First-principles data

We ran HSE06 on r²SCAN geometries on an O atom (bonded to 2 Ga and 1 Zn; 3.33 Å from the defect) at interstitial H (charge -1; as H on metal; nearest metals Ga at 1.6 Å, Zn at 1.8 Å, Ga at 3.0 Å, Ga at 3.1 Å and Ga at 3.2 Å) in amorphous Ga-Zn mixed oxide with a molar Ga-to-Zn ratio of 2:1 (remark: such values missed their lab check; a learned potential made the glass; usually not the lowest form at this charge; includes a lasting rearrangement of the glass; the sign means little, as η is near 1) and found that its quadrupole coupling C_Q of ¹⁷O is 3.07 MHz.
When an O atom (bonded to 2 Ga and 1 Zn; 3.20 Å from the defect) at an O vacancy (charge +2; the missing O was bonded to 1 Ga and 3 Zn; nearest metals Ga at 2.1 Å, Zn at 2.2 Å, Zn at 2.3 Å, Zn at 2.4 Å and Zn at 3.7 Å) in amorphous Ga-Zn oxide (Ga:Zn = 1:1) is calculated with DFT-r2SCAN (remark: such values missed their lab check; a learned potential made the glass), the quadrupole coupling C_Q of ¹⁷O is 6.36 MHz and the field-gradient asymmetry η is 0.04.
When an O atom (bonded to 2 In and 1 Ga at 1.83 to 2.16 Å) in amorphous In-Ga-Zn oxide (In:Ga:Zn = 2:1:3) (defect-free, quenched sample 5) is calculated with DFT-r2SCAN (remark: such values missed their lab check; a learned potential made the glass), the quadrupole coupling C_Q of ¹⁷O is 3.85 MHz and the field-gradient asymmetry η is 0.81.
When an O atom (neighbours Ga at 1.80 Å (which has 4 O), Ga at 1.82 Å (5 O), Zn at 2.09 Å (5 O); 3.04 Å from the defect) at an O vacancy (charge +2; the missing O was bonded to 3 Ga; nearest metals Ga at 2.6 Å, Ga at 2.7 Å, Ga at 2.8 Å, Ga at 3.0 Å and Ga at 3.4 Å) in amorphous Ga-Zn mixed oxide with a molar Ga-to-Zn ratio of 5:1 is calculated with LAK on r²SCAN geometries (remark: such values missed their lab check; a learned potential made the glass), the quadrupole coupling C_Q of ¹⁷O is 4.67 MHz and the field-gradient asymmetry η is 0.85.
We ran HSE06 on r²SCAN geometries on an O atom (bonded to 2 In and 1 Ga at 1.91 to 2.05 Å) in amorphous In-Ga oxide (In:Ga = 1:2) (defect-free, quenched sample 3) (remark: such values missed their lab check; a learned potential made the glass) and found that its quadrupole coupling C_Q of ¹⁷O is 5.47 MHz.
We ran HSE06 on r²SCAN geometries on an O atom (bonded to 3 Ga; 3.51 Å from the defect) at an O vacancy holding one H (charge +1; as H on metal; the missing O was bonded to 3 Ga; nearest metals Ga at 2.0 Å, Ga at 2.0 Å, Ga at 2.2 Å, Ga at 3.1 Å and Ga at 3.3 Å) in glassy Ga2O3 (remark: such values missed their lab check; a learned potential made the glass) and found that its quadrupole coupling C_Q of ¹⁷O is 6.31 MHz.
We ran DFT-r2SCAN on an O atom (bonded to 2 In and 2 Ga at 1.88 to 2.35 Å) in amorphous InGaZnO4 (cooled at 3 K/ps) (defect-free, quenched sample 6) (remark: such values missed their lab check; a learned potential made the glass) and found that its quadrupole coupling C_Q of ¹⁷O is 2.58 MHz and its field-gradient asymmetry η is 0.48.
We ran HSE06 on r²SCAN geometries on an O atom (bonded to 1 In, 1 Ga and 1 Zn; 3.19 Å from the defect) at an O vacancy holding one H (charge -1; as H on metal; the missing O was bonded to 1 Ga and 3 Zn; nearest metals Zn at 1.5 Å, Ga at 1.7 Å, Zn at 2.0 Å, Zn at 2.3 Å and Ga at 3.5 Å) in amorphous indium gallium zinc oxide with an atomic ratio of In:Ga:Zn = 1:3:6 (remark: such values missed their lab check; a learned potential made the glass; metals trap two of the electrons, and in HSE06 such forms are almost never as stable as charge +1) and found that its quadrupole coupling C_Q of ¹⁷O is 5.85 MHz.
When an O atom (bonded to 2 In and 2 Zn; 3.35 Å from the defect) at an O vacancy (charge 0; the missing O was bonded to 2 In and 2 Zn; nearest metals Zn at 1.7 Å, In at 2.1 Å, In at 2.1 Å, Zn at 2.7 Å and Zn at 3.3 Å) in amorphous In-Zn oxide (In:Zn = 1:2) is calculated with HSE06 on r²SCAN geometries (remark: such values missed their lab check; a learned potential made the glass; it may ionize in a larger cell), the quadrupole coupling C_Q of ¹⁷O is -1.35 MHz.
When an O atom (bonded to 1 In and 3 Zn; 3.10 Å from the defect) at an O vacancy holding two H (charge 0; as two H on metals; the missing O was bonded to 2 In and 2 Zn; nearest metals Zn at 2.1 Å, Zn at 2.1 Å, In at 2.2 Å, In at 2.8 Å and Zn at 3.2 Å) in amorphous In-Zn oxide (In:Zn = 1:5) is calculated with LAK on r²SCAN geometries (remark: such values missed their lab check; a learned potential made the glass), the quadrupole coupling C_Q of ¹⁷O is 2.02 MHz.
When an O atom (bonded to 2 In and 2 Ga at 1.97 to 2.22 Å) in amorphous indium gallium zinc oxide with an atomic ratio of In:Ga:Zn = 2:3:1 (quenched structure 5, no defects) is calculated with HSE06 on r²SCAN geometries (remark: such values missed their lab check; a learned potential made the glass), the quadrupole coupling C_Q of ¹⁷O is 2.70 MHz.
We ran DFT-r2SCAN on an O atom (bonded to 3 In and 1 Zn; 3.09 Å from the defect) at interstitial H (charge -1; as H on metal; nearest metals Zn at 1.6 Å, Zn at 1.8 Å, Zn at 3.0 Å, Zn at 3.6 Å and Ga at 3.7 Å) in amorphous indium gallium zinc oxide with an atomic ratio of In:Ga:Zn = 3:1:2 (remark: such values missed their lab check; a learned potential made the glass; usually not the lowest form at this charge; includes a lasting rearrangement of the glass) and found that its quadrupole coupling C_Q of ¹⁷O is -2.25 MHz and its field-gradient asymmetry η is 0.55.
When an O atom (bonded to 1 In and 3 Zn; 2.66 Å from the defect) at an O vacancy (charge +2; the missing O was bonded to 2 In and 1 Zn; nearest metals In at 1.7 Å, In at 2.4 Å, Zn at 2.8 Å, Ga at 3.1 Å and Zn at 3.5 Å) in amorphous indium gallium zinc oxide with an atomic ratio of In:Ga:Zn = 2:1:2 is calculated with LAK on r²SCAN geometries (remark: such values missed their lab check; a learned potential made the glass), the quadrupole coupling C_Q of ¹⁷O is -2.31 MHz.
We ran LAK on r²SCAN geometries on an O atom (bonded to 1 In and 3 Zn; 2.55 Å from the defect) at interstitial H (charge -1; as H on metal; nearest metals In at 1.9 Å, Zn at 2.0 Å, In at 2.2 Å, In at 3.0 Å and In at 3.4 Å) in amorphous In-Zn oxide (In:Zn = 1:1) (remark: such values missed their lab check; a learned potential made the glass; usually not the lowest form at this charge; includes a lasting rearrangement of the glass) and found that its quadrupole coupling C_Q of ¹⁷O is 1.24 MHz.
When an O atom (bonded to 1 Ga and 3 Zn at 1.82 to 2.40 Å) in amorphous Ga-Zn mixed oxide with a molar Ga-to-Zn ratio of 1:2 (quenched structure 4, no defects) is calculated with DFT-r2SCAN (remark: such values missed their lab check; a learned potential made the glass), the quadrupole coupling C_Q of ¹⁷O is 4.39 MHz and the field-gradient asymmetry η is 0.13.
We ran HSE06 on r²SCAN geometries on an O atom (bonded to 4 Zn at 1.94 to 2.13 Å) in amorphous In-Zn mixed oxide with a molar In-to-Zn ratio of 1:3 (quenched structure 5, no defects) (remark: such values missed their lab check; a learned potential made the glass) and found that its quadrupole coupling C_Q of ¹⁷O is 1.13 MHz.